| crystal | functional | valence band offset (AgInSe2 relative to CuNbO3) [eV] | conduction band offset (AgInSe2 relative to CuNbO3) [eV] |
|---|---|---|---|
| monoclinic CuNbO3(110) covered by tetragonal AgInSe2(101) | r2SCAN+rVV10 with HSE06 band edges | 0.85 | -0.51 |